compound, symmetry, theory, calculated energy band gap [eV]
Ba1 O4 Rh1 Sr1, #107, hybrid DFT (HSE06), 0.00
Al1 Cl8 Li5, #65, hybrid DFT (HSE06), 6.78